[r2SCAN+rVV10] MoRu3Si2 (P4/mmm): mean density of states in a window of roughly ±0.2 eV centred on EF = 0.367 states/eV per atom
[TASK] C10H6Cl2N2S2 (P-1), at 1 GPa: computed lowest direct bandgap = 3.077 eV
[r2SCAN+rVV10] HfWSe4 (P-3m1): cell volume per atom = 23 Å3/atom
[mBEEF] Ti5In (Cmmm), +0.75% uniaxial strain along [010]: mean density of states in a window of roughly ±0.2 eV centred on EF = 1.311 states/eV per atom
[r2SCAN meta-GGA] gamma-Nb4N3, +0.75% uniaxial strain along [110]: mean density of states in a window of roughly ±0.2 eV centred on EF = 0.366 states/eV per atom, strain energy = 0.823 meV/atom, axial stress under uniaxial loading (tensile positive) = 2.974 GPa
[DFT-LDA] InBi (P-6m2), -2% uniaxial strain along [0001] (remark: doubtful: the k-mesh, or the interpolation on it, may be too coarse): mean density of states in a window of roughly ±0.2 eV centred on EF = 0.559 states/eV per atom
[HSE06+D3(BJ)] SbAs (Pmma), Pmma order with 33% unlike pairs (remark: doubtful: it includes the strain energy of another functional's geometry): energy per atom referenced to the Imm2 atomic arrangement = 93.61 meV/atom
[HSE06 hybrid DFT] double perovskite NaLa2TaO6, -1.5% biaxial strain in the (001) plane: cell volume per atom = 14 Å3/atom